DFT results

Si0.5Ge0.5(100)-(2×1) fully H-terminated on the dimers, with 6.5 F per nm² on former H sites, recoil ejection of F from the surface, primary knock-on atom F in the topmost position, 1 F–Si bond to the slab, directed along the normal toward vacuum, 1.22 nm² cell, 0 K
functional: r2SCAN molecular dynamics
remark: not checked against measurements; may be off, as the trajectory didn't conserve energy well
estimated outward kinetic energy of the ejected F3Si after a recoil of 4.745 eV: 0.03 eV